Computed values

| compound | symmetry | case | functional | remark | result |
|---|---|---|---|---|---|
| Ba2Mg3CdSb4 | C222 | - | r2SCAN meta-GGA | - | mean Cd–neighbor distance (8 nearest neighbors) 3.070 Å |
| In2Ga3NAs4 | R3m | +2% biaxial strain in the (0001) plane | HSE06 hybrid DFT | - | cell volume per atom 23.1 Å^3/atom |
| ordered Ga$_{0.6}$Al$_{0.4}$P$_{0.2}$As$_{0.8}$ | R3m | - | HSE06 hybrid DFT | - | m$_e$* 0.15 m0 |
| BiLiCa | I4/mmm | - | PET-OMAD-S (machine-learned potential) | without LO-TO splitting | highest optical phonon frequency at Γ 289 1/cm |